Computed values

formula  case  theory  remark  0 K thermochemical limit for the reaction [eV]
dissociative electron attachment to gas-phase HN$_{3}$ yielding NNN⁻ + H  parent molecule: hydrazoic acid  ωB97M-V//ωB97X-D3(BJ)  not checked against measurements  1.26